According to RPBE, diffusion of the interstitial C along the (103)[010] symmetric tilt grain boundary in C11b WSi2 (remark: not checked against measurements) has an activation energy for migration along [010] of 2.04 eV, an activation energy for migration along [-301] of 2.88 eV, a minimum migration barrier over directions, relative to the bulk value of 1.24 eV and a migration barrier in the easiest direction minus the bulk's, plus the segregation energy of -1.28 eV. According to r2SCAN meta-GGA, diffusion of the Si self-interstitial along the coincidence interface of Si-terminated NiSi2(111) with N-terminated TiN(111) (matched at 7:12 surface cells, rotated by 10.9°, TiN strained by -2.8% and -2.8%) (remark: this method missed its lab check; an idealized interface) has an activation energy for migration along [-101] of 1.51 eV and an activation energy for migration along [1-21] of 1.51 eV. According to PBEsol on r2SCAN geometries, vacancy-assisted calcium migration in NiAl in Pm-3m (starting from Ca on Ni's site and a vacancy of Ni, whose lowest pair has Ca moved to Al's site) (remark: not checked against measurements; a lower resting form in this method isn't counted; an upper bound; activation energies built on it missed their lab check) has a 3D migration barrier of 2.65 eV and an E$_{saddle}$,max (solute hops) − E$_{min}$ (solute–vacancy pair) of 0.65 eV. At the r2SCAN meta-GGA level, interstitial Al in Ni5Al3 in Cmmm (with the a axis shorter than b) (remark: this method missed its lab check on diffusion in compounds; its lowest form is Al on Ni's site plus Ni interstitial; a lower path may exist; the path runs obliquely to this direction) shows a b-axis migration barrier of 1.52 eV and an E$_f$ + E$_m$ for diffusion along [010], stoichiometric crystal at 300 °C of 5.59 eV. According to optB86b-vdW on r2SCAN geometries, Mn$_\text{i}$ diffusion in Ta in P4$_2$/mnm (remark: not checked against measurements; activation energies built on it missed their lab check) has an E$_m$ along [001] of 1.34 eV and a 3D migration barrier of 1.35 eV. At the r2SCAN meta-GGA level, Cr$_\text{i}$ diffusion in Ti$_2$AlC in P6$_3$/mmc (remark: not checked against measurements) shows an E$_m$ in the (001) plane of 0.24 eV, an upper bound on the barrier to 3D long-range migration, E$_m$ of 5.35 eV and a solution energy at the highest saddle point, relative to bulk Cr of 2.24 eV. At the r2SCAN meta-GGA level, Va$_\text{Zn}$-mediated Ti$_\text{Zn}$ diffusion in zinc-blende ZnS in F-43m (path: the lowest for long-range travel, charge 0) (remark: not checked against measurements) shows a diffusion barrier of 1.24 eV. According to RPBE on r2SCAN geometries, vacancy-assisted cadmium migration in Ti$_3$SiC$_2$ in P6$_3$/mmc (on Si's site, paired with a vacancy of Si) (remark: not checked against measurements; activation energies built on it missed their lab check) has an E$_m$ in the (001) plane of 0.76 eV and an E$_{saddle}$,max (solute hops) − E$_{min}$ (solute–vacancy pair) of 0.76 eV. At the r2SCAN meta-GGA level, the Si adatom on the Si-terminated (112) surface of C11b MoSi$_2$ (top atoms shifted to the lowest form found in the cut's own cell) (remark: this method missed its lab check on pure metals' adatoms; may depend on the cell's size; this form of the face wouldn't be stable in equilibrium) shows a barrier height for migration crosswise to [11-1] of 0.74 eV. According to RPBE on r2SCAN geometries, vacancy-assisted germanium migration in HfN in Fm-3m (on Hf's site, paired with a vacancy of Hf) (remark: not checked against measurements; activation energies built on it missed their lab check) has a 3D migration barrier of 3.05 eV and an E$_{saddle}$,max (solute hops) − E$_{min}$ (solute–vacancy pair) of 0.79 eV. According to r2SCAN meta-GGA, diffusion of the interstitial H along the coincidence interface of C54 TiSi2(001) with Ta-terminated WC-type TaN(0001) (matched at 7:19 surface cells, rotated by 4.2°, TaN strained by -1.2% and -1.8%, with a the shortest axis and c the longest) (remark: this method missed its lab check; an idealized interface; the host has moments that may be an artifact; not relaxed in its magnetic state) has an activation energy for migration along [110] of 0.82 eV, an in-plane diffusion barrier normal to [110] of 0.82 eV, a minimum migration barrier over directions, relative to the bulk value of 0.43 eV and a migration barrier in the easiest direction minus the bulk's, plus the segregation energy of -0.26 eV. According to r2SCAN meta-GGA, vacancy-assisted titanium migration in ScAl in Pm-3m (on Al's site, paired with a vacancy of Al) (remark: not checked against measurements; the whole cell distorts, so it may depend on the cell's size; an upper bound; activation energies built on it missed their lab check) has a 3D migration barrier of 2.93 eV and an E$_{saddle}$,max (solute hops) − E$_{min}$ (solute–vacancy pair) of 1.98 eV.